{"compound": "Ti2C", "space_group": "R-3m", "system": "(10-17) surface", "method": "r²SCAN", "surface energy [J m⁻²]": 2.16}
{"compound": "NaAlTe2", "space_group": "I4/mcm", "system": "(100) surface", "method": "r²SCAN+rVV10", "surface energy [J m⁻²]": 0.26}
{"compound": "Na4CoGa3O8", "space_group": "R-3m", "system": "(11-20) surface, no spin", "method": "r²SCAN+rVV10", "surface energy [J m⁻²]": 2.02}
{"compound": "monoclinic AgCu2Sc3Se6(001) surface", "space_group": "C2/m, no. 12", "method": "r²SCAN", "remark": "may be polar", "surface energy [J m⁻²]": 0.45}
{"compound": "monoclinic ZnSb2(110) surface", "space_group": "P2_1/c, no. 14", "method": "r²SCAN", "surface energy [J m⁻²]": 0.33}
{"compound": "rhombohedral Te3Se3(12-32) surface", "space_group": "R3, no. 146", "method": "r²SCAN+rVV10", "surface energy [J m⁻²]": 0.28}
{"compound": "tetragonal Ga2Ge2As(102) surface", "space_group": "I4_1/amd, no. 141", "method": "r²SCAN", "surface energy [J m⁻²]": 0.78}
{"compound": "Li3PS4", "space_group": "Pna21", "system": "(201) surface", "method": "r²SCAN", "surface energy [J m⁻²]": 0.35}
{"compound": "K2HgCdSb2", "space_group": "P-6m2", "system": "(11-24) surface", "method": "r²SCAN+rVV10", "surface energy [J m⁻²]": 0.45}
{"compound": "scheelite-type yttrium orthoarsenate(001) surface", "method": "r²SCAN", "surface energy [J m⁻²]": 0.92}
{"compound": "chalcopyrite cadmium tin diphosphide(101) surface", "space_group": "I-42d, no. 122", "method": "r²SCAN", "surface energy [J m⁻²]": 0.69}
{"compound": "tetragonal PbF4 (lead(IV) fluoride)", "space_group": "I4/mmm, no. 139", "system": "(001) facet", "method": "r²SCAN+rVV10", "surface energy [J m⁻²]": 0.24}
{"compound": "triclinic Cs4Fe3AuAl3H18(1-40) surface", "space_group": "P-1, no. 2", "system": "ISPIN = 1", "method": "r²SCAN+rVV10", "surface energy [J m⁻²]": 0.24}
{"compound": "orthorhombic Ta3Re2B2(010) surface", "space_group": "Cmmm, no. 65", "method": "r²SCAN", "surface energy [J m⁻²]": 3.52}
{"compound": "BiAlTeO6", "space_group": "P-31c", "system": "(10-10) surface", "method": "r²SCAN", "surface energy [J m⁻²]": 1.02}
{"compound": "orthorhombic Li3AuZnGaAs3(310) surface", "space_group": "C222_1, no. 20", "system": "a different cut", "method": "r²SCAN", "surface energy [J m⁻²]": 0.50}
{"compound": "Ba2Sr4Ge3N4", "space_group": "Ccce", "system": "(100) surface", "method": "r²SCAN", "surface energy [J m⁻²]": 0.27}
{"compound": "YIn11N12", "space_group": "P3m1", "system": "(10-10) surface", "method": "r²SCAN+rVV10", "surface energy [J m⁻²]": 1.71}
{"compound": "orthorhombic CsGaSCl2(001) surface", "space_group": "Pnma, no. 62", "method": "r²SCAN", "surface energy [J m⁻²]": 0.09}
{"compound": "NbRhGe", "space_group": "F-43m", "system": "(100) surface", "method": "r²SCAN", "surface energy [J m⁻²]": 2.47}
{"compound": "monoclinic GeSiB5(20-3) surface", "space_group": "C2/m, no. 12", "method": "r²SCAN+rVV10", "surface energy [J m⁻²]": 2.61}
{"compound": "tetragonal Mg2CuGa4(104) surface", "space_group": "P4/mmm, no. 123", "method": "r²SCAN", "surface energy [J m⁻²]": 0.70}
{"compound": "orthorhombic MgRh2PdBi2(201) surface", "space_group": "Cmmm, no. 65", "method": "r²SCAN", "surface energy [J m⁻²]": 0.77}
{"compound": "Nb2ZnAl5", "space_group": "P4/mmm", "system": "(112) surface", "method": "r²SCAN", "surface energy [J m⁻²]": 1.86}